Computed values

Within r²SCAN+rVV10, ordered CdSe0.25S0.75 (space group No. 215) is found to have an elongation of the equilibrium shape of 1, a flatness of the equilibrium shape of 1, a share of the equilibrium shape on its main form of face of 96 %, a mean surface energy of the equilibrium shape of 0.55 J/m², a formation energy of a 5 nm particle of -0.652 eV per atom and a sphericity of the equilibrium shape of 0.916.

Within r²SCAN+rVV10, Lu3As2Se (space group No. 164) is found to have an elongation of the equilibrium shape of 1, a flatness of the equilibrium shape of 1.03, a share of the equilibrium shape on its main form of face of 93 %, a mean surface energy of the equilibrium shape of 0.939 J/m², a formation energy of a 5 nm particle of -1.620 eV per atom and a sphericity of the equilibrium shape of 0.82.

Within r2SCAN meta-GGA, SmRh3Ge2 (space group No. 74) is found to have an elongation of the equilibrium shape of 1.01, a flatness of the equilibrium shape of 1.034, a share of the equilibrium shape on its main form of face of 26 %, a mean surface energy of the equilibrium shape of 1.60 J/m², a formation energy of a 5 nm particle of -0.684 eV per atom and a sphericity of the equilibrium shape of 0.95.

Within r2SCAN meta-GGA, L10 MnPd (space group P4/mmm) is found to have an elongation of the equilibrium shape of 1.05, a flatness of the equilibrium shape of 1, a mean surface energy of the equilibrium shape of 1.659 J/m², a formation energy of a 5 nm particle of -0.347 eV per atom and a sphericity of the equilibrium shape of 0.93.

Within r2SCAN meta-GGA, Nb4O5 (space group P42/nmc) is found to have an elongation of the equilibrium shape of 1.05, a flatness of the equilibrium shape of 1, a mean surface energy of the equilibrium shape of 1.57 J/m², a formation energy of a 5 nm particle of -2.253 eV per atom and a sphericity of the equilibrium shape of 0.90.

MgCdZn2Se4 (space group No. 121) was studied in r²SCAN+rVV10, where its elongation of the equilibrium shape equals 1, its flatness of the equilibrium shape equals 1.02, its share of the equilibrium shape on its main form of face equals 64 %, its mean surface energy of the equilibrium shape equals 0.55 J/m², its formation energy of a 5 nm particle equals -0.831 eV per atom and its sphericity of the equilibrium shape equals 0.911.

Within r2SCAN meta-GGA, FeSn2 (space group I4/mcm) is found to have an elongation of the equilibrium shape of 1, a flatness of the equilibrium shape of 1.126, a mean surface energy of the equilibrium shape of 0.77 J/m², a formation energy of a 5 nm particle of 0.245 eV per atom and a sphericity of the equilibrium shape of 0.92.

Hf2Ga (space group No. 140) was studied in r2SCAN meta-GGA, where its elongation of the equilibrium shape equals 1, its flatness of the equilibrium shape equals 1.05, its mean surface energy of the equilibrium shape equals 1.98 J/m², its formation energy of a 5 nm particle equals -0.165 eV per atom and its sphericity of the equilibrium shape equals 0.97.

Within r2SCAN meta-GGA, rubidium carbonate (Rb2CO3) (space group No. 14) is found to have an elongation of the equilibrium shape of 1.167, a flatness of the equilibrium shape of 1.26, a share of the equilibrium shape on its main form of face of 28 %, a mean surface energy of the equilibrium shape of 0.28 J/m², a formation energy of a 5 nm particle of -1.842 eV per atom and a sphericity of the equilibrium shape of 0.90.

AsTe (space group No. 225) was studied in r²SCAN+rVV10, where its elongation of the equilibrium shape equals 1, its flatness of the equilibrium shape equals 1, its mean surface energy of the equilibrium shape equals 0.417 J/m², its formation energy of a 5 nm particle equals 0.202 eV per atom and its sphericity of the equilibrium shape equals 0.96.

Sc2Ti2O7 (space group No. 12) was studied in r2SCAN meta-GGA, where its elongation of the equilibrium shape equals 1.01, its flatness of the equilibrium shape equals 1.08, its share of the equilibrium shape on its main form of face equals 30 %, its mean surface energy of the equilibrium shape equals 1.12 J/m², its formation energy of a 5 nm particle equals -3.443 eV per atom and its sphericity of the equilibrium shape equals 0.929.

Within r2SCAN meta-GGA, Ir2ZnB2 (space group No. 139) is found to have an elongation of the equilibrium shape of 1, a flatness of the equilibrium shape of 1.071, a share of the equilibrium shape on its main form of face of 95 %, a mean surface energy of the equilibrium shape of 1.75 J/m², a formation energy of a 5 nm particle of -0.184 eV per atom and a sphericity of the equilibrium shape of 0.86.

Within r²SCAN+rVV10, BaZnGe (space group P63/mmc) is found to have an elongation of the equilibrium shape of 1, a flatness of the equilibrium shape of 1.01, a share of the equilibrium shape on its main form of face of 30 %, a mean surface energy of the equilibrium shape of 0.88 J/m², a formation energy of a 5 nm particle of -0.418 eV per atom and a sphericity of the equilibrium shape of 0.97.

Sc5AsTe5 (space group No. 12) was studied in r²SCAN+rVV10, where its elongation of the equilibrium shape equals 1.08, its flatness of the equilibrium shape equals 1.15, its share of the equilibrium shape on its main form of face equals 37 %, its mean surface energy of the equilibrium shape equals 0.58 J/m², its formation energy of a 5 nm particle equals -1.315 eV per atom and its sphericity of the equilibrium shape equals 0.83.

Within r²SCAN+U, SrBi3Fe3TiO12 (space group R3) is found to have an elongation of the equilibrium shape of 1 and a flatness of the equilibrium shape of 1.05.

Within r²SCAN+rVV10, rock-salt indium monotelluride is found to have an elongation of the equilibrium shape of 1, a flatness of the equilibrium shape of 1, a share of the equilibrium shape on its main form of face of 40 %, a mean surface energy of the equilibrium shape of 0.40 J/m², a formation energy of a 5 nm particle of -0.297 eV per atom and a sphericity of the equilibrium shape of 0.95.

Within r2SCAN meta-GGA, orthorhombic dimanganese boride is found to have an elongation of the equilibrium shape of 1.03, a flatness of the equilibrium shape of 1.1, a share of the equilibrium shape on its main form of face of 24 %, a mean surface energy of the equilibrium shape of 2.59 J/m², a formation energy of a 5 nm particle of -0.091 eV per atom and a sphericity of the equilibrium shape of 0.96.

Within r2SCAN meta-GGA, Co4Ir3 (space group No. 71) is found to have an elongation of the equilibrium shape of 1.01, a flatness of the equilibrium shape of 1.02, a mean surface energy of the equilibrium shape of 2.202 J/m² and a formation energy of a 5 nm particle of 0.304 eV per atom.

KPr2Te3 (space group No. 164) was studied in r²SCAN+rVV10, where its elongation of the equilibrium shape equals 1, its flatness of the equilibrium shape equals 1.14, its share of the equilibrium shape on its main form of face equals 76 %, its mean surface energy of the equilibrium shape equals 0.46 J/m², its formation energy of a 5 nm particle equals -1.538 eV per atom and its sphericity of the equilibrium shape equals 0.85.

Sc3Te2Se (space group No. 12) was studied in r²SCAN+rVV10, where its elongation of the equilibrium shape equals 1.01, its flatness of the equilibrium shape equals 1.01, its share of the equilibrium shape on its main form of face equals 62 %, its mean surface energy of the equilibrium shape equals 0.654 J/m² and its formation energy of a 5 nm particle equals -1.336 eV per atom.

Rb2Al2Sb3 (space group C2/m) was studied in r²SCAN+rVV10, where its elongation of the equilibrium shape equals 1.03, its flatness of the equilibrium shape equals 1.28, its share of the equilibrium shape on its main form of face equals 32 %, its mean surface energy of the equilibrium shape equals 0.344 J/m², its formation energy of a 5 nm particle equals -0.306 eV per atom and its sphericity of the equilibrium shape equals 0.92.

Within r²SCAN+rVV10, La4Bi2O (space group No. 107) is found to have an elongation of the equilibrium shape of 1, a flatness of the equilibrium shape of 1.1, a share of the equilibrium shape on its main form of face of 30 %, a mean surface energy of the equilibrium shape of 0.861 J/m², a formation energy of a 5 nm particle of -1.436 eV per atom and a sphericity of the equilibrium shape of 0.95.

zinc-blende GaAs (space group F-43m) was studied in r2SCAN meta-GGA, where its elongation of the equilibrium shape equals 1, its flatness of the equilibrium shape equals 1, its share of the equilibrium shape on its main form of face equals 97 %, its mean surface energy of the equilibrium shape equals 0.725 J/m², its formation energy of a 5 nm particle equals -0.318 eV per atom and its sphericity of the equilibrium shape equals 0.91. In experiments on GaAs (F-43m), the surface energy is 0.87 J/m² ((110) face, fracture energy, fracture experiments).

Within r2SCAN meta-GGA, V3Sb4 (space group No. 12) is found to have an elongation of the equilibrium shape of 1.07, a flatness of the equilibrium shape of 1.1, a share of the equilibrium shape on its main form of face of 30 %, a mean surface energy of the equilibrium shape of 0.93 J/m², a formation energy of a 5 nm particle of -0.087 eV per atom and a sphericity of the equilibrium shape of 0.93.

Nd4AlSe3 (space group No. 139) was studied in r²SCAN+rVV10, where its elongation of the equilibrium shape equals 1.01, its flatness of the equilibrium shape equals 1, its mean surface energy of the equilibrium shape equals 0.80 J/m², its formation energy of a 5 nm particle equals -1.523 eV per atom, its sphericity of the equilibrium shape equals 0.81 and its share of the equilibrium shape on {001} equals 32.2 %.

aluminum tantalate (AlTaO4) (space group No. 60) was studied in r2SCAN meta-GGA, where its elongation of the equilibrium shape equals 1.07, its flatness of the equilibrium shape equals 1.017, its share of the equilibrium shape on its main form of face equals 28 %, its mean surface energy of the equilibrium shape equals 1.43 J/m², its formation energy of a 5 nm particle equals -3.093 eV per atom and its sphericity of the equilibrium shape equals 0.93.

Within r2SCAN meta-GGA, Mn6Fe7 (space group No. 166) is found to have an elongation of the equilibrium shape of 1.04, a flatness of the equilibrium shape of 1, a share of the equilibrium shape on its main form of face of 28 %, a mean surface energy of the equilibrium shape of 2.125 J/m², a formation energy of a 5 nm particle of 0.245 eV per atom and a sphericity of the equilibrium shape of 0.97.

CoPt8 (space group I4/mmm) was studied in r2SCAN meta-GGA, where its elongation of the equilibrium shape equals 1.05, its flatness of the equilibrium shape equals 1, its share of the equilibrium shape on its main form of face equals 57.1 %, its mean surface energy of the equilibrium shape equals 1.84 J/m², its formation energy of a 5 nm particle equals 0.142 eV per atom and its sphericity of the equilibrium shape equals 0.93.

MoAs4 (space group No. 15) was studied in r2SCAN meta-GGA (remark: with most of the surface rearranged), where its elongation of the equilibrium shape equals 1.12, its flatness of the equilibrium shape equals 1.16, its share of the equilibrium shape on its main form of face equals 33 %, its mean surface energy of the equilibrium shape equals 0.67 J/m², its formation energy of a 5 nm particle equals 0.013 eV per atom and its sphericity of the equilibrium shape equals 0.91.

Within r²SCAN+rVV10, ordered Mg1.5Hg0.5Ag (space group No. 123) is found to have an elongation of the equilibrium shape of 1, a flatness of the equilibrium shape of 1.02, a mean surface energy of the equilibrium shape of 1.002 J/m², a formation energy of a 5 nm particle of -0.065 eV per atom and a sphericity of the equilibrium shape of 0.95.

Ta4BS5 (space group No. 12) was studied in r²SCAN+rVV10, where its elongation of the equilibrium shape equals 1.73, its flatness of the equilibrium shape equals 1.33, its share of the equilibrium shape on its main form of face equals 43 %, its mean surface energy of the equilibrium shape equals 0.76 J/m², its formation energy of a 5 nm particle equals -1.046 eV per atom and its sphericity of the equilibrium shape equals 0.82.

Y12Ni6Pb (space group No. 204) was studied in r²SCAN+rVV10, where its elongation of the equilibrium shape equals 1, its flatness of the equilibrium shape equals 1, its mean surface energy of the equilibrium shape equals 1.33 J/m², its formation energy of a 5 nm particle equals -0.115 eV per atom, its sphericity of the equilibrium shape equals 0.98 and its share of the equilibrium shape on {100} equals 8.6 %.